{"compound": "Cr3Si-type Mo₃Si", "system": "nickel substituting for molybdenum, 1 of 24 replaced", "method": "r²SCAN", "substitutional energy [eV]": 1.3}
{"compound": "TiTaNb₆", "space_group": "Amm2", "system": "zirconium substituting for niobium (site 2 of 4), 1 of 24 replaced", "method": "PET-OMat-S (machine-learned potential)", "substitutional energy [eV]": 0.3}
{"compound": "NbAu₂", "space_group": "P6/mmm", "system": "gallium substituting for niobium, 1 of 9 replaced", "method": "GGA-PBEsol", "remark": "doubtful", "substitutional energy [eV]": 1.1}
{"compound": "CaCu₂O₃", "space_group": "Pmmn", "system": "zirconium substituting for calcium, 1 of 8 replaced", "method": "HSE", "remark": "doubtful: it includes the strain energy of another functional's geometry", "substitutional energy [eV]": -3.3}
{"compound": "Y₂AuP₂O", "space_group": "C2/m", "system": "chlorine substituting for oxygen, 1 of 6 replaced", "method": "SevenNet-0 (machine-learned potential)", "substitutional energy [eV]": 2.9}
{"compound": "CaV₃Sb₄", "space_group": "Fmmm", "system": "tungsten substituting for vanadium (site 1 of 2), 1 of 12 replaced", "method": "GGA-PBEsol", "substitutional energy [eV]": 1.2}
{"compound": "Cd₆S₅Se", "space_group": "P2/m", "system": "phosphorus substituting for selenium, 1 of 4 replaced", "method": "r2SCAN+D4", "substitutional energy [eV]": 2.2}
{"compound": "SmBi₂O₄Cl", "space_group": "P4/mmm", "system": "bromine substituting for chlorine, 1 of 4 replaced", "method": "HSE", "remark": "doubtful: it includes the strain energy of another functional's geometry", "substitutional energy [eV]": 0.3}
{"compound": "Mg₂LaSi₂", "space_group": "P4/mmm", "system": "lead substituting for silicon, 1 of 16 replaced", "method": "BEEF-vdW", "remark": "doubtful: it includes the strain energy of another functional's geometry", "substitutional energy [eV]": 1.2}
{"compound": "TeI₄", "space_group": "P1̄", "system": "selenium substituting for iodine (1-fold site), 1 of 24 replaced", "method": "rVV10", "substitutional energy [eV]": 1.6}
{"compound": "D03 Cu₃Al", "system": "ruthenium substituting for copper (next to 4 Al and 4 Cu), 1 of 24 replaced", "method": "GGA-PBEsol", "remark": "doubtful", "substitutional energy [eV]": -0.1}
{"compound": "Ti₂AlC MAX phase", "space_group": "P6₃/mmc", "system": "gold substituting for titanium, 1 of 16 replaced", "method": "SevenNet-l3i5 (machine-learned potential)", "substitutional energy [eV]": 2.5}
{"compound": "ordered Sn₀.₂₅Si₀.₂₅Ge₀.₅", "space_group": "P4̄m2", "system": "gallium substituting for silicon (site 2 of 2), 1 of 6 replaced", "method": "GAM", "remark": "doubtful: it includes the strain energy of another functional's geometry", "substitutional energy [eV]": -0.1}
{"compound": "Y₈C₃NS₄", "space_group": "R3̄m", "system": "phosphorus substituting for sulfur (site 2 of 2), 1 of 8 replaced", "method": "HSE", "substitutional energy [eV]": 1.6}
{"compound": "GaAl₄AsSb₄", "space_group": "R3m", "system": "phosphorus substituting for antimony (site 3 of 4), 1 of 28 replaced", "method": "GGA-PBEsol", "substitutional energy [eV]": -0.7}
{"compound": "In7P5As2", "space_group": "I-4m2", "system": "Zn substituting for In (site 2 of 4), 1 in 14", "method": "HSE", "remark": "doubtful: it includes the strain energy of another functional's geometry", "substitutional energy [eV]": 1.0}